DFT results

Cu(111) (clean surface), I atom (bonded to 3 Cu of the surface; one of 3 alike) of reacted SbI3 (split into Sb (on Cu) and 3 × I (on Cu)), surface coverage 1.14 nm⁻²; r2SCAN+rVV10 (remark: other products may be lower); shortest I–Cu bond length to the surface 2.66 Å; longest adsorbate–surface I–Cu bond 2.67 Å; perpendicular height above the outermost heavy atom of the adsorbate-free substrate 2.3 Å